{"compound": "m-HfO₂ (-101) slab in vacuum (P21/c, 5 cation layers)", "system": "clean surface", "method": "r²SCAN+rVV10", "remark": "not checked against measurements", "distance between cation planes 1 and 2, counting inward from the surface (average of top and bottom faces) [Å]": 1.789, "distance between cation planes 2 and 3, counting inward from the surface (average of top and bottom faces) [Å]": 1.981}